Computed values

compound	space group	system	theory	wavenumber of the lowest-lying optical phonon at the Brillouin zone centre (negative if imaginary) [cm^-1]
ordered CdSe0.8Te0.2	Imm2	-	optB88-vdW	17.24
thorium germanide Th3Ge2	P4/mbm	-0.75% biaxial strain in the (001) plane	r2SCAN	64.51